* Nb5AlSb2 [I4/mcm], interstitial O: DFT (r2SCAN) binding energy for single-O insertion 2.25 eV, effective volume of one added oxygen atom 9.1 Å3, change in the cell's net magnetic moment due to a single oxygen interstitial 0.00 Bohr magnetons
* Re₃Nb₅ [Im-3m], O in an interstitial position (Oᵢ): DFT (r2SCAN) binding energy for single-O insertion 1.70 eV, effective volume of one added oxygen atom 7.8 Å3, change in the cell's net magnetic moment due to a single oxygen interstitial 0.00 Bohr magnetons
* Ta₂Si [I4/mcm], O in an interstitial position (Oᵢ): DFT (r2SCAN) binding energy for single-O insertion 2.23 eV, effective volume of one added oxygen atom 8.1 Å3, change in the cell's net magnetic moment due to a single oxygen interstitial 0.00 Bohr magnetons
* Ti5Os8Ge3 [Pm-3m], interstitial O: DFT (r2SCAN) binding energy for single-O insertion 0.37 eV, effective volume of one added oxygen atom 9.7 Å3, change in the cell's net magnetic moment due to a single oxygen interstitial 0.00 Bohr magnetons
* TiP-type HfAs, O in an interstitial position (Oᵢ): DFT (r2SCAN) binding energy for single-O insertion 2.07 eV, effective volume of one added oxygen atom 10.4 Å3, change in the cell's net magnetic moment due to a single oxygen interstitial 0.00 Bohr magnetons
* Cs2BaSiO4 [C2/m], interstitial O: DFT (LDA) binding energy for single-O insertion 0.10 eV, effective volume of one added oxygen atom 11.1 Å3, change in the cell's net magnetic moment due to a single oxygen interstitial 0.00 Bohr magnetons
* Os₃ReHf₄ [Im-3m], O in an interstitial position (Oᵢ): BEEF-vdW binding energy for single-O insertion 1.49 eV, effective volume of one added oxygen atom 8.9 Å3, change in the cell's net magnetic moment due to a single oxygen interstitial 0.00 Bohr magnetons
* Be₂Nb₃ [P4/mbm], O in an interstitial position (Oᵢ): DFT (r2SCAN) binding energy for single-O insertion 4.44 eV, effective volume of one added oxygen atom 6.3 Å3, change in the cell's net magnetic moment due to a single oxygen interstitial 0.00 Bohr magnetons
* Zr₅Ge₄ [Pnma], O in an interstitial position (Oᵢ): DFT (r2SCAN) binding energy for single-O insertion 3.29 eV, effective volume of one added oxygen atom 6.5 Å3, change in the cell's net magnetic moment due to a single oxygen interstitial 0.00 Bohr magnetons
* Cd₃HgO₄ [Pmn2₁], O self-interstitial (Oᵢ): DFT (r2SCAN) binding energy for single-O insertion -1.06 eV, effective volume of one added oxygen atom 5.6 Å3, change in the cell's net magnetic moment due to a single oxygen interstitial 0.00 Bohr magnetons
* VTi₈B₁₈ [P6/mmm], O in an interstitial position (Oᵢ): DFT (r2SCAN) binding energy for single-O insertion -2.36 eV, effective volume of one added oxygen atom 11.4 Å3, change in the cell's net magnetic moment due to a single oxygen interstitial 0.00 Bohr magnetons
* GaNb₅As₂ [I4/mcm], O in an interstitial position (Oᵢ): DFT (r2SCAN) (remark: in a cell of 16 atoms) binding energy for single-O insertion 2.06 eV, effective volume of one added oxygen atom 13.2 Å3